Simulation summary

## W at an Ru site in a-Ru50Ti50, mean over sites
r2SCAN results
remark: a learned potential made the glass
Bader charge of W: -0.53 e
Bader volume of W: 19.8 Å³
magnetic moment of W: 0 μB
distance from W to its nearest atom: 2.52 Å

## W(110)-(2×1) with 0.5 ML of O in threefold hollow sites, surface W atom (bonded to O, H and 10 W; 1.2 Å below the adsorbate-free surface's top heavy atom) beside the adsorbed product of the step MeOH → OMe* + H* (MeOH dissociates at a bond to H), coverage 0.88 per nm²
r2SCAN on r2SCAN+rVV10 geometries results
remark: the product may have lower forms
Bader charge of W (ground state): 0.48 e
Bader charge of W (with the core hole, counting its charge): -0.08 e

## bixbyite In2O3 (space group No. 206), defect pair of a C-on-O substitution and a W-on-In substitution (C_O–W_In), charge +3, on the In site with 6 O at 2.13 to 2.23 Å, atom: W with 1 C at 1.90 Å and 5 O at 1.95 to 2.04 Å, part of the defect
r2SCAN results
Bader charge of W (ground state): 2.60 e

## adsorbate-free β-Si3N4(0001), W atom (in F3W; bonded to 3 F, and to 3 N of the surface) of the adsorbed product of the step WF5* → WF4* + F* (earlier: WF6 dissociates at its bond to F), coverage 0.67 per nm²
r2SCAN on r2SCAN+rVV10 geometries results
remark: the surface is metastable, as it has a lower form; the product may have lower forms; less sure, as electrons probably drifted into a level that the hole pulls down
Bader charge of W (with the core hole, counting its charge): 2.50 e
adsorbate's gain of Bader electrons with the core hole (which overstates the charge transfer): 1.08

## PtAl2 (space group Fm-3m), W on Pt's site
r2SCAN results
Bader charge of W: -3.88 e
magnetic moment of W: 0 μB
relaxation volume: 5.0 Å³
shortest W-Al distance: 2.59 Å